Q: What does r2SCAN give for a sheet of BiSbSe2Te (+1% biaxial strain in its plane)?
A: The strain energy per atom is 1.607 meV atom⁻¹ and the mean in-plane stress (σxx + σyy)/2 (negative in compression) is 0.832 N/m.

Q: What does PET-OMAD-S (machine-learned potential) give for NaBiHf2O6 in P4/mmm, No. 123 (under an applied pressure of 10 GPa)?
A: The cell volume per atom is 12.7 Å³ per atom.

Q: What does MACE-MPA-0 (machine-learned potential) give for Ge2SSe in C2/m (remark: without LO-TO splitting)?
A: The ω_max(Γ) is 200 cm-1.

Q: What does revPBE give for a sheet of SnSe2 (tin diselenide) (in-plane strain: -1.2%, biaxial)?
A: The electron affinity is 5.10 eV.